DFT results

Neutral Nb on the Sc site (NbSc) in Rh9Nb2Sc (P4/mmm, no. 123) (48-atom supercell) was studied in r2SCAN meta-GGA, where its mean outward shift of the defect site's first shell of neighbours equals -0.033 Å and its largest shift of a host atom equals 0.036 Å.
Within PET-OMAD-S (machine-learned potential), a Ge atom occupying an Al lattice site (GeAl) (site 1 of 3) in Al10Cu4Ru (I4/mmm, no. 139) (1 in every 20 substituted) is found to have a substitution energy of 0.07 eV.
Within GGA-PBEsol, a Fe atom occupying a Rh lattice site (FeRh) (site 1 of 3) in Rh3Ir3Sc2B4 (P2/m, no. 10) (1 in every 6 substituted) is found to have a lattice constant a of 5.405 Å, a lattice constant b of 2.907 Å, a lattice constant c of 9.420 Å, a mean distance from the doped site to its 4 nearest neighbours of 2.035 Å and a change in volume per atom of -1.693 %.
A (10-10)-oriented slab of AlCo3Sc2 (thickness t ≈ 9 Å (ordered-cell indices), Ni substitution at the outermost Co sites) was studied in DFT-LDA, where its density of states within about 0.2 eV of the Fermi level equals 1.080 states/eV per atom and its largest spin moment on one atom equals 0.013 μB.